{"formula": "NiCo6Ge", "sg": "P-6m2", "case": "-1.5% biaxial strain in the (0001) plane", "xc": "GGA-PBEsol", "magnetic moment [μ_B/atom]": 1.14}